optPBE-vdW run on tetragonal Fe2CoGe (P4/mmm) finished: density of states within about 0.2 eV of the Fermi energy = 0.887 states/eV per atom, average electron speed at the Fermi level = 1.911 10⁵ m/s, spin polarization near the Fermi level = -68.16 %, largest local magnetic moment (spin contribution) = 2.291 μB, E_MAE (easy axis > 0) = 0.030 meV/atom, uniaxial magnetocrystalline anisotropy constant Ku (positive for easy axis) = 0.397 MJ/m³
DFT-PBEsol run on Ti5Ta (P-62m), -2.4% uniaxial strain along [0001] finished: density of states within about 0.2 eV of the Fermi energy = 1.502 states/eV per atom, strain-induced change in total energy = 5.305 meV/atom, uniaxial stress (tension positive) = -3.810 GPa
DFT-r2SCAN run on hexagonal La3Pt2CuIn3 (P-62m), +1.5% shear strain between [0001] and [1-100] finished: density of states within about 0.2 eV of the Fermi energy = 0.567 states/eV per atom, strain-induced change in total energy = 0.779 meV/atom, shearing stress = 0.705 GPa
vdW-DF run on tetragonal Sc4LiZnGa2 (P4/mmm) finished: density of states within about 0.2 eV of the Fermi energy = 0.698 states/eV per atom
HISS run on monoclinic Nb2Se3 (P2_1/m), +4.5% shear strain between [001] and [010] finished: density of states within about 0.2 eV of the Fermi energy = 0.253 states/eV per atom, strain-induced change in total energy = 6.996 meV/atom, shearing stress = 2.388 GPa
DFT (LDA) run on monoclinic CuAg (P2_1/m) finished: density of states within about 0.2 eV of the Fermi energy = 0.298 states/eV per atom, average electron speed at the Fermi level = 10.01 10⁵ m/s
DFT-PBEsol run on tetragonal Ga3NBi2 (P4/mmm) finished: density of states within about 0.2 eV of the Fermi energy = 0.446 states/eV per atom
DFT-PBEsol run on Sr3RuO6 (C2/m), -1% uniaxial strain along [100] finished: density of states within about 0.2 eV of the Fermi energy = 0.488 states/eV per atom, spin polarization near the Fermi level = 92.99 %, largest local magnetic moment (spin contribution) = 1.271 μB, strain-induced change in total energy = 0.690 meV/atom, uniaxial stress (tension positive) = -1.419 GPa
DFT-HSE06 run on RbMgInTe2 (Cmme) finished: density of states within about 0.2 eV of the Fermi energy = 0.067 states/eV per atom
r2SCAN-L run on trigonal Pt2Co7Ni (P3m1), at 20 GPa finished: density of states within about 0.2 eV of the Fermi energy = 0.689 states/eV per atom, spin polarization near the Fermi level = -57.46 %, largest local magnetic moment (spin contribution) = 1.770 μB
DFT-PBEsol run on fcc Ir (Fm-3m), +3% biaxial strain in the (110) plane, other dimensions held finished: density of states within about 0.2 eV of the Fermi energy = 1.007 states/eV per atom, average electron speed at the Fermi level = 7.255 10⁵ m/s, strain-induced change in total energy = 67.84 meV/atom, direction-averaged in-plane stress σip (positive for tension) = 23.62 GPa
DFT-r2SCAN run on tetragonal CoNi7 (I4/mmm) finished: density of states within about 0.2 eV of the Fermi energy = 1.145 states/eV per atom, spin polarization near the Fermi level = -76.66 %, largest local magnetic moment (spin contribution) = 1.919 μB
rMS-RPBEl run on monoclinic Nb2As2P (Cm) finished: density of states within about 0.2 eV of the Fermi energy = 0.619 states/eV per atom
DFT-PBEsol run on Pt3Cu4 (R3m), at 1.5 GPa finished: density of states within about 0.2 eV of the Fermi energy = 0.497 states/eV per atom
AM05 run on Sr2ZrIrO6 (C2/m) finished: density of states within about 0.2 eV of the Fermi energy = 0.532 states/eV per atom, spin polarization near the Fermi level = -15.30 %, largest local magnetic moment (spin contribution) = 0.271 μB
DFT-r2SCAN run on orthorhombic CrCu3 (Pmmn), +2% biaxial strain in the (001) plane, other dimensions held finished: density of states within about 0.2 eV of the Fermi energy = 0.433 states/eV per atom, largest local magnetic moment (spin contribution) = 3.669 μB